Simulation summary

Q: What does r2SCAN+rVV10 give for cubic K6BaBr8 (space group Fm-3m)?
A: The electron effective mass m* is 0.40 m_0.

Q: What does r2SCAN+rVV10 give for triclinic C3H4KN3OS3 (space group P-1)?
A: The electron effective mass m* is 2.10 m_0.